DFT results

* Al7 Fe5 La1 (C2): DFT-PBEsol unit-cell edge length a 9.990 Å, cell parameter along the b axis 8.679 Å, c-axis lattice parameter 4.974 Å
* F6 Mo1 Zn1, 2D sheet: DFT-r2SCAN unit-cell edge length a 6.310 Å, cell parameter along the b axis 7.954 Å, thickness d from the bottommost to the topmost atom 2.470 Å
* Al1 Ga9 Mg2 (P4/mmm), Si dopant on a Ga site (Si_Ga) (site 1 of 4), 1 out of 18: DFT-r2SCAN (remark: doubtful: the k-mesh, or the interpolation on it, may be too coarse) unit-cell edge length a 4.068 Å, c-axis lattice parameter 12.61 Å, average distance from the impurity site to the 12 nearest atoms 2.890 Å, relative change in volume per atom -0.859 %
* F1 O3 Se1 Y1 (P21/m): DFT-HSE06 unit-cell edge length a 4.393 Å, cell parameter along the b axis 7.010 Å, c-axis lattice parameter 6.565 Å, calculated density 3.875 g/cm³, mean distance to the closest neighbouring atom 1.852 Å, β (conventional cell) 95.29 degrees
* Nb2Pt3 (Fmmm): DFT-r2SCAN unit-cell edge length a 3.975 Å, cell parameter along the b axis 3.977 Å, c-axis lattice parameter 20.27 Å, calculated density 15.99 g/cm³, mean distance to the closest neighbouring atom 2.790 Å, mean bond length at the Pt site for 12-fold coordination 2.838 Å
* InGa3As4 (I-42m), Ge substituting for Ga (site 2 of 2), 1 in 12: DFT-r2SCAN unit-cell edge length a 5.811 Å, c-axis lattice parameter 11.54 Å, average distance from the impurity site to the 4 nearest atoms 2.489 Å, relative change in volume per atom 1.163 %
* Ga4 Mg1 V2 (I4/mmm), Zr dopant on a vanadium site (Zr_V), 1 out of 8: DFT-r2SCAN (remark: doubtful: the cells may be in different spin or electronic states, so their differences needn't come from the stated change) unit-cell edge length a 6.520 Å, c-axis lattice parameter 5.384 Å, average distance from the impurity site to the 10 nearest atoms 2.786 Å, relative change in volume per atom 6.216 %
* Hf3Zn3N (Fd-3m), La substituting for Hf, 1 in 12: DFT-r2SCAN unit-cell edge length a 12.07 Å, average distance from the impurity site to the 2 nearest atoms 2.472 Å, relative change in volume per atom 3.343 %
* C1 Nb2 (Pnma), Cr dopant on a Nb site (Cr_Nb) (site 2 of 2), 1 out of 16: DFT-PBEsol unit-cell edge length a 10.78 Å, cell parameter along the b axis 3.059 Å, c-axis lattice parameter 4.918 Å, average distance from the impurity site to the 3 nearest atoms 2.044 Å, relative change in volume per atom -1.875 %
* Ca1 Ge2 O5 (P-1), W dopant on a Ge site (W_Ge) (site 2 of 3), 1 out of 12: DFT-HSE06 unit-cell edge length a 5.442 Å, cell parameter along the b axis 5.593 Å, c-axis lattice parameter 6.965 Å, average distance from the impurity site to the 6 nearest atoms 2.016 Å, relative change in volume per atom 1.746 %
* La2 O4 Sr1 (Fd-3m): DFT-HSE06 unit-cell edge length a 10.30 Å
* β-NaFeO2-type ZnGeN2, Ag dopant on a Zn site (Ag_Zn), 1 out of 8: DFT-r2SCAN unit-cell edge length a 5.442 Å, cell parameter along the b axis 6.507 Å, c-axis lattice parameter 5.216 Å, average distance from the impurity site to the 4 nearest atoms 2.221 Å, relative change in volume per atom 1.741 %
* Cs2 Pd1 Se1 Te1 (Cm), Br dopant on a Te site (Br_Te), 1 out of 7: DFT-HSE06 unit-cell edge length a 9.052 Å, cell parameter along the b axis 11.01 Å, c-axis lattice parameter 3.997 Å, average distance from the impurity site to the 2 nearest atoms 2.919 Å, relative change in volume per atom -0.153 %
* Al1 In2 Sr2 (C2/m): DFT-r2SCAN unit-cell edge length a 11.99 Å, cell parameter along the b axis 4.840 Å, c-axis lattice parameter 12.04 Å
* Cu3 Pt1 (Pm-3m), Ta dopant on a Cu site (Ta_Cu), 1 out of 24: DFT-r2SCAN unit-cell edge length a 3.703 Å, average distance from the impurity site to the 12 nearest atoms 2.653 Å, relative change in volume per atom 1.645 %
* Fe1 Ni6 Pd1 (P-6m2), Co dopant on a Ni site (Co_Ni) (site 1 of 2), 1 out of 18: DFT-r2SCAN unit-cell edge length a 5.048 Å, c-axis lattice parameter 4.108 Å, average distance from the impurity site to the 12 nearest atoms 2.514 Å, relative change in volume per atom 0.076 %
* Cu7 In1 (Fm-3m): DFT-r2SCAN unit-cell edge length a 7.405 Å
* Co2 Cs1 Se2 (I4/mmm), I dopant on a Se site (I_Se), 1 out of 10: DFT-PBEsol unit-cell edge length a 3.865 Å, c-axis lattice parameter 14.34 Å, average distance from the impurity site to the 4 nearest atoms 2.531 Å, relative change in volume per atom 2.428 %
* Pd4CuAg (P-1): DFT-PBEsol unit-cell edge length a 3.899 Å, cell parameter along the b axis 4.732 Å, c-axis lattice parameter 5.428 Å, calculated density 11.47 g/cm³, mean distance to the closest neighbouring atom 2.679 Å, mean bond length at the Pd site for 12-fold coordination 2.732 Å
* C7 Hf4 Nb3 (C2/m): DFT-r2SCAN unit-cell edge length a 10.72 Å, cell parameter along the b axis 3.223 Å, c-axis lattice parameter 9.671 Å, calculated density 10.76 g/cm³, mean distance to the closest neighbouring atom 2.267 Å, β (conventional cell) 95.81 degrees
* In2 Mg1 Po4 (I-4): DFT-r2SCAN unit-cell edge length a 6.484 Å, c-axis lattice parameter 12.93 Å
* In1 Pd3 (Pm-3m), Mn dopant on an In site (Mn_In), 1 out of 8: DFT-PBEsol unit-cell edge length a 3.955 Å, average distance from the impurity site to the 12 nearest atoms 2.757 Å, relative change in volume per atom -1.113 %
* Al3 Pd1 Zr2 (P63/mmc): DFT-r2SCAN unit-cell edge length a 5.354 Å, c-axis lattice parameter 8.351 Å
* Mo2 Nb1 Te8 W1 (P-6m2), As dopant on a Te site (As_Te) (site 4 of 4), 1 out of 32: r²SCAN+rVV10 unit-cell edge length a 3.575 Å, c-axis lattice parameter 27.99 Å, average distance from the impurity site to the 3 nearest atoms 2.529 Å, relative change in volume per atom -1.012 %
* Al1 Ni4 Zr5 (P4/m), Nb dopant on a Zr site (Nb_Zr) (4-fold site), 1 out of 15: DFT-r2SCAN unit-cell edge length a 7.145 Å, c-axis lattice parameter 3.299 Å, average distance from the impurity site to the 4 nearest atoms 2.737 Å, relative change in volume per atom -0.963 %
* Ge2 Te3 (P-31m): r²SCAN+rVV10 unit-cell edge length a 6.938 Å, c-axis lattice parameter 7.084 Å, calculated density 5.939 g/cm³, mean distance to the closest neighbouring atom 2.615 Å, average layer spacing d_avg 7.084 Å
* stannite-type Cu2HgSnTe4, Mo dopant on a Hg site (Mo_Hg), 1 out of 4: DFT-r2SCAN unit-cell edge length a 6.260 Å, c-axis lattice parameter 12.30 Å, average distance from the impurity site to the 4 nearest atoms 2.621 Å, relative change in volume per atom -0.551 %
* Mn4 Rh1 Ta1 (F-43m), Ni dopant on a Rh site (Ni_Rh), 1 out of 4: DFT-r2SCAN unit-cell edge length a 6.621 Å, average distance from the impurity site to the 16 nearest atoms 2.756 Å, relative change in volume per atom -0.623 %
* MoNi2Si3 (R3m): DFT-r2SCAN unit-cell edge length a 3.744 Å, c-axis lattice parameter 20.20 Å
* Mg2Zr3O8 (C2/m), Sb substituting for Zr (site 2 of 2), 1 in 6: DFT-r2SCAN unit-cell edge length a 9.999 Å, cell parameter along the b axis 6.280 Å, c-axis lattice parameter 5.472 Å, average distance from the impurity site to the 6 nearest atoms 2.120 Å, relative change in volume per atom 0.409 %
* C4 Ge3 Si6 Sn1 (Cm): DFT-r2SCAN unit-cell edge length a 6.026 Å, cell parameter along the b axis 3.479 Å, c-axis lattice parameter 20.61 Å
* Li2O (Fm-3m), Ir substituting for Li, 1 in 32: DFT-r2SCAN unit-cell edge length a 4.632 Å, average distance from the impurity site to the 4 nearest atoms 2.225 Å, relative change in volume per atom 3.931 %